PBEsol on HSE06 geometries gives a pair made of a Ti substitutional on Hf and a Zr substitutional on Hf in o-hafnium oxide [Pca2$_{1}$] (charge -2, spin 1, about C1 symmetry, nucleus: Hf with 7 O at 2.06 to 2.22 Å, 3.45 Å from the atom with the most spin) (remark: hardly checked against measurements for such a metal; the electron may be partly the host's own; the isotropic part lacks core polarization) an isotropic hyperfine coupling constant of ¹⁷⁷Hf of 5.33 MHz and a ¹⁷⁷Hf dipolar HFC A$_{dip}$ (A∥ = A$_{iso}$ + 2A_dip) of -0.26 MHz.